- bare W(110), surface W atom (bonded to 10 W, and to C of the adsorbate; level with the adsorbate-free surface's top heavy atom) beside intact adsorbed 1,2,4-triazole, coverage 0.88 per nm²: r2SCAN ΔSCF on r2SCAN+rVV10 geometries (remark: its lab check passed, but had no case like this) binding energy Eb of the tungsten 4f7/2 level with respect to the Fermi energy after calibration to one experimental line 31.17 eV, W 4f7/2 chemical shift referenced to the substrate's own W 4f7/2 line -0.22 eV, W 4f7/2 XPS shift due to initial-state effects, measured from the substrate's own peak -0.08 eV, relaxation contribution to the W 4f7/2 chemical shift with respect to the substrate peak -0.14 eV